Calculated properties

NiIn2 [Fm-3m], -1% biaxial strain in the (001) plane; SevenNet-l3i5 (machine-learned potential) (remark: without LO-TO splitting); maximum zone-center phonon frequency (no LO-TO splitting): 142 1/cm
MgCdHgTe3 [Cm]; DFT-r2SCAN (remark: without LO-TO splitting); maximum zone-center phonon frequency (no LO-TO splitting): 248 1/cm
WC-type ZrS; DFT (LDA) (remark: without LO-TO splitting); maximum zone-center phonon frequency (no LO-TO splitting): 341 1/cm
Fe2P2O7 [C2/m]; DFT-r2SCAN (remark: without LO-TO splitting); maximum zone-center phonon frequency (no LO-TO splitting): 1153 1/cm
Na₂BiIO₆ [Fm3̄m]; DFT-PBEsol (remark: without LO-TO splitting); maximum zone-center phonon frequency (no LO-TO splitting): 707 1/cm
K3NbO4 [Imm2], on the lattice of Tl3NbO4; DFT-PBEsol (remark: without LO-TO splitting); maximum zone-center phonon frequency (no LO-TO splitting): 852 1/cm
BaNi₃Ag₂ [P6/mmm], lattice fixed to that of BaPt₃Ag₂; DFT-r2SCAN (remark: without LO-TO splitting); maximum zone-center phonon frequency (no LO-TO splitting): 163 1/cm
HgI₂ [Cmc2₁], under 1 GPa pressure; rVV10 (remark: without LO-TO splitting); maximum zone-center phonon frequency (no LO-TO splitting): 172 1/cm; vs observed: HgI2 (red, P42/nmc) at ambient pressure: highest zone-centre phonon 144 cm⁻¹ (single crystal, B1g mode; some weaker modes not observed, Raman)
LaTeF [P6₃/mmc]; DFT-r2SCAN (remark: without LO-TO splitting); maximum zone-center phonon frequency (no LO-TO splitting): 254 1/cm
V₃Mo₂ [R3̄m], under 3 GPa pressure; PET-OMat-S (machine-learned potential) (remark: without LO-TO splitting); maximum zone-center phonon frequency (no LO-TO splitting): 269 1/cm
Ni₂GeSb [P6̄m2]; DFT-HSE06 (remark: without LO-TO splitting); maximum zone-center phonon frequency (no LO-TO splitting): 278 1/cm
Li₂Ca₂BrCl₅ [P1]; MACE-MPA-0 (machine-learned potential) (remark: without LO-TO splitting); maximum zone-center phonon frequency (no LO-TO splitting): 299 1/cm
HfSSe [P3m1], biaxially strained by -2% in the (0001) plane; PET-OMAD-S+D3(BJ) (machine-learned potential) (remark: without LO-TO splitting); maximum zone-center phonon frequency (no LO-TO splitting): 336 1/cm
SiSH₂ [Cm]; optB88-vdW (remark: without LO-TO splitting); maximum zone-center phonon frequency (no LO-TO splitting): 4153 1/cm
Au₂ZnGeTe₄ [I4̄]; DFT-PBEsol (remark: without LO-TO splitting); maximum zone-center phonon frequency (no LO-TO splitting): 206 1/cm
SrCaRh₄Sn₄ [Cmmm], under uniaxial strain of +3% in the [001] direction; PET-OMAD-S (machine-learned potential) (remark: without LO-TO splitting); maximum zone-center phonon frequency (no LO-TO splitting): 229 1/cm
B2 KH; DFT-PBEsol (remark: without LO-TO splitting); maximum zone-center phonon frequency (no LO-TO splitting): 424 1/cm
NiAs-type ScTe [P6₃/mmc], under uniaxial strain of +3% in the [112̄0] direction; DFT-r2SCAN (remark: without LO-TO splitting); maximum zone-center phonon frequency (no LO-TO splitting): 210 1/cm
Sr₂Zn₂GeSn [P6̄m2]; DFT-HSE06 (remark: without LO-TO splitting); maximum zone-center phonon frequency (no LO-TO splitting): 212 1/cm
MgHg2ZnTe4 [P3m1], +3.38% shear strain between [11-20] and [0001]; DFT-PBEsol (remark: without LO-TO splitting); maximum zone-center phonon frequency (no LO-TO splitting): 260 1/cm
AgAlSnS₄ [I4̄], biaxially strained by +0.8% in the (001) plane; DFT-r2SCAN (remark: without LO-TO splitting); maximum zone-center phonon frequency (no LO-TO splitting): 448 1/cm
Ga5NP3As [Imm2]; GFN1-xTB (tight binding) (remark: without LO-TO splitting); maximum zone-center phonon frequency (no LO-TO splitting): 379 1/cm
Cd₂HgZnS₄ [P4̄m2]; PET-MAD-S 1.6 (machine-learned potential) (remark: without LO-TO splitting); maximum zone-center phonon frequency (no LO-TO splitting): 301 1/cm
TaNiGa [I4mm]; DFT-PBEsol (remark: without LO-TO splitting); maximum zone-center phonon frequency (no LO-TO splitting): 230 1/cm